| Crystal | Space group | Method | Volume [Å³/atom] |
|---|---|---|---|
| Ba₂NpNbO₆ | C2/m | r²SCAN | 15.7 |
| LiPdF₄ | P2₁/c | r²SCAN | 11.6 |
| Nb₆SbTe | Pm3̄ | r²SCAN | 18.3 |
| Ca₂PtZn | P2₁/m | r²SCAN | 24.4 |
| ScZr₂InB | P4/mmm | r²SCAN | 20.2 |
| ScZr₂Al₃ | Imma | r²SCAN | 19.2 |
| Ag₈Au₂Zn | C2/m | r²SCAN | 17.0 |
| Nb4Ga2CN | P-3m1 | r²SCAN | 14.1 |
| YPd₇Ga₂ | I4/mmm | r²SCAN | 16.6 |
| Pd₇Cu₄Ag | C2/m | r²SCAN | 14.1 |
| Yb2CuOsO6 | C2/m | r²SCAN+U | 11.9 |
| Ag3CrF7 | Cmmm | r²SCAN+U | 14.0 |